DFT results

When a 2D sheet of cuprous iodide (CuI) (parallel bilayer, I-on-I stacking) is calculated with HSE03, the ionization energy is 5.41 eV. When a sheet of SnO2 (two layers, parallel, O over a deeper O) is calculated with HSEsol, the ionization energy is 9.64 eV.